DFT results

formula	space group	system	method	remark	result	experimental value
CaMgF4	Cmmm	under uniaxial strain of +3.6% in the [100] direction	GGA-PBE	-	theoretical smallest direct gap 6.574 eV	-
CsGeBrI2	P4/mmm	-	rev-vdW-DF2	without LO-TO splitting	top optical phonon 63 cm⁻¹	-
RuCo3Si4	R3	-	optB88-vdW	-	net moment 0.00 μB per atom	-
AgAlSSe	Cc	+0.75% isotropic strain within the (010) plane	GGA-PBE	-	theoretical smallest direct gap 1.427 eV	-
CuI	P3m1	-1% biaxial strain in the (0001) plane	DFT-LDA	-	theoretical band gap 1.43 eV	unstrained CuI (F-43m): band gap 3.1 eV (approximate value)
Sr2ZrTiO6	I4/m	-	r²SCAN	-	theoretical band gap 3.11 eV	-
Mg3Ru2	P4132	+0.5% biaxial strain in the (001) plane	PET-OMAD-S (machine-learned potential)	-	energy relative to the unstrained cell 0.356 meV/atom; mean in-plane stress, positive in tension 0.753 GPa	-
ordered In0.75Ga0.25Te	P3m1	-	PBEsol+D3	-	bulk modulus 23 GPa	-
Li2TaNbO6	R3	-	GGA-PBE	-	lattice constant a 5.190 Å; lattice constant c 13.96 Å; density 5.868 g/cm³; mean distance to the nearest neighbour 1.938 Å	-
In2GaSe4	-	isolated sheet	RPBE	doubtful	work function 3.95 eV	-
Lu2YAl3O9	Cmmm	-	GGA-PBE	-	hole mass (harmonic mean over directions) 0.756 m_e	-
Mn3SSe2	C2/m	+3% biaxial strain in the (010) plane	MACE-MPA-0 (machine-learned potential)	-	volume 19.8 Å³ per atom	-
NbWV2O8	Cmm2	-	GGA-PBEsol	-	energy of formation -2.44 eV per atom	-
TiNiAl2	Fm-3m	under an applied pressure of 4.5 GPa	GGA-PBEsol	doubtful	largest spin moment on one atom 0.112 μB	-
SrMg2Bi2	P-3m1	-	LAK	-	volume 33.5 Å³ per atom	-
CeOS	F-43m	-	r²SCAN	-	hole mass (harmonic mean over directions) 1.233 m_e	-
SnSi3O8	Imm2	-	rigid-ion Morse (force field)	-	highest zone-centre vibration of the computed cell 1040 cm⁻¹; energy relative to the Cmmm order 6.146 meV/atom	-
Cs2HfCl6	Fm-3m	-1.5% biaxial strain in the (110) plane	PET-OMat-S+D3(BJ) (machine-learned potential)	-	energy relative to the unstrained cell 1.095 meV/atom; mean in-plane stress, positive in tension -0.366 GPa	-
Ruddlesden-Popper Ba2ZrO4	-	under uniaxial strain of +3% in the [110] direction	RPBE	-	theoretical band gap 2.98 eV	-
TiTaRuAl	P4mm	-	GGA-PBEsol	-	elastic Debye temperature 354.8 K	-
TaWMo2P4	Pmm2	-0.8% isotropic strain within the (001) plane	r²SCAN	-	lattice constant a 3.185 Å; lattice constant b 3.227 Å; lattice constant c 11.40 Å; density 9.647 g/cm³; mean distance to the nearest neighbour 2.458 Å; shortest distance from Mo to its first shell of neighbours 2.441 Å	-
AlP	Fm-3m	keeping the AlAs lattice	GGA-PBE	-	mean distance to the nearest neighbour 2.653 Å; mean distance from the P site to its 6 nearest neighbours 2.653 Å	-
Cd4Al6O12S	I-43m	-3% uniaxial strain along [111]	PBE+D4	-	theoretical smallest direct gap 2.784 eV	-
sellaite (MgF2)	-	uniaxial strain ∥ [100]: -4.5%, transverse dimensions constant	PBE+D3	-	energy relative to the unstrained cell 10.87 meV/atom; uniaxial stress, positive in tension -6.029 GPa	-
rock-salt SiC	Fm-3m	under biaxial strain of +3% in the (001) plane, other dimensions fixed	non-SCC DFTB (tight binding)	-	energy relative to the unstrained cell 85.71 meV/atom; mean in-plane stress, positive in tension 36.06 GPa	-
ordered AlP0.5As0.5	R3m	-	PW91	doubtful: it includes the strain energy of another functional's geometry	energy of formation -0.59 eV per atom	-
cubic antiperovskite Ca3SnO	-	under +4.5% shear between [001] and [110]	HSE	-	theoretical band gap 0.22 eV	-
PbZnSe2	P-6m2	under an applied pressure of 0.5 GPa	rev-vdW-DF2	-	volume 30.4 Å³ per atom	-
Pd2FeCo	Pmm2	-	PET-OMat-S (machine-learned potential)	-	energy of formation 0.04 eV per atom	-
NiAuIn2	P2/m	+1.5% isotropic strain within the (100) plane	GGA-PBE	-	density of states within about 0.4 eV of the Fermi level 0.385 states/eV per atom; mean in-plane stress, positive in tension 1.710 GPa	-
Cs2PbO3	Cmcm	+3% biaxial strain in the (001) plane	GGA-PBEsol	-	theoretical smallest direct gap 1.531 eV	-
GeSi5C6	P3m1	under uniaxial strain of +1.5% in the [11-20] direction	GGA-PBEsol	-	mean electron mass 0.42 electron masses	-